Calculated properties

Task: estimate the LC-ωPBE-D3(BJ)/SMD//B3LYP-D4 result for the F⁻-induced scission of the Zr–O bond of Zr(OSiH3)2(OH)-OSiH3 (a model cluster for Zr silicate) in water (microsolvated by 3 extra waters, 1 mol/L etchant, metal binds the entering ligand first) (remark: this method missed its lab check; includes the metal's uptake of water; the metal may hold too few waters; forms with a further bridge, which can be much lower, were left out).
Answer: Gibbs energy of the product complex relative to the separated reactants (25 °C) -23.5 kJ/mol

Q: What does ωB97M-V/SMD//B3LYP-D4 give for B–O bond breaking by OH⁻(aq) in the B(OH)2-OSi(OH)3 cluster model of borosilicate glass (explicit solvation by 6 further H2O, 1 mol dm⁻³ etchant, by an associative mechanism) (remark: this method missed its lab check)?
A: The Gibbs energy of the product complex relative to the separated reactants (25 °C) is -19.9 kJ/mol.

Q: What does PBE0-D3(BJ)/SMD//B3LYP-D4 give for the aqueous cleavage of the Si-C bond of SiF3-CH2NH2 (a cluster model of a low-k film, as made or after a plasma) by water (3 further explicit waters, in pure water, associative path) (remark: this method missed its lab check)?
A: The Gibbs energy of the product complex relative to the separated reactants (25 °C) is -155.2 kJ/mol.

Q: What does r2SCAN-D4/SMD//B3LYP-D4 give for the aqueous cleavage of the Si-Sb bond of Si(OH)3-SbH2 (a cluster model of antimony-doped silicon) by water (3 further explicit waters, in pure water, associative path) (remark: this method missed its lab check)?
A: The Gibbs energy of the product complex relative to the separated reactants (25 °C) is -68.2 kJ/mol.

Task: estimate the DLPNO-CCSD(T)/CBS//B3LYP-D4 plus ωB97M-V/SMD solvation result for the cleavage of the Si–O bond of SiH3-OH by F⁻ in water (explicit solvation by 3 further H2O, 1 mol dm⁻³ etchant, by an associative mechanism) (remark: this method missed its lab check).
Answer: Gibbs energy of the product complex relative to the separated reactants (25 °C) 82.6 kJ/mol

Task: estimate the ωB97M-V/C-PCM//B3LYP-D4 result for the breaking by OH⁻ in the presence of N(CH3)4⁺, in water, of the Si-Si bond of an edge Si(OH)F-Si on a ten-atom silicon cage capped with H (a (100)-face cluster model of silicon) (3 more waters included explicitly, 1 mol dm⁻³ etchant with its components already associated, proceeds associatively) (remark: this method missed its lab check).
Answer: Gibbs energy of the product complex relative to the separated reactants (25 °C) -125.9 kJ/mol

Task: estimate the ωB97M-V/SMD//B3LYP-D4 result for F⁻-induced Si–Ge bond scission in the SiGe model cluster SiH2(GeH3)-GeH3 in water (explicit solvation by 4 further H2O, 1 mol dm⁻³ etchant, by an associative mechanism) (remark: this method missed its lab check).
Answer: Gibbs energy of the product complex relative to the separated reactants (25 °C) -17.7 kJ/mol

Task: estimate the LC-ωPBE-D3(BJ)/SMD//B3LYP-D4 result for the aqueous cleavage of the Ge-Ge bond of Ge(OH)2-Ge on an edge of a ten-atom cage cut from germanium and capped with H, as on a (100) face (a cluster model of germanium) by HF2⁻ (explicit solvation by 3 further H2O, 1 mol dm⁻³ etchant, by an associative mechanism) (remark: this method missed its lab check).
Answer: Gibbs energy of the product complex relative to the separated reactants (25 °C) 29.8 kJ/mol

Task: estimate the ωB97M-V/SMD//B3LYP-D4 result for the cleavage of the Si–O bond by H3PO4 in water for the Si(OSiH3)F2-OSiH3 cluster model of SiO2 (explicit solvation by 6 further H2O, 1 mol dm⁻³ etchant, by an associative mechanism) (remark: this method missed its lab check).
Answer: Gibbs energy of the product complex relative to the separated reactants (25 °C) 48.3 kJ/mol

Task: estimate the LC-ωPBE-D3(BJ)/SMD//B3LYP-D4 result for Si(OH)F2-OH + HF + HCl in water, Si-O bond cleavage (3 more waters included explicitly, 1 mol dm⁻³ etchant with its components already associated, proceeds associatively) (remark: this method missed its lab check).
Answer: Gibbs energy of the product complex relative to the separated reactants (25 °C) 8.3 kJ/mol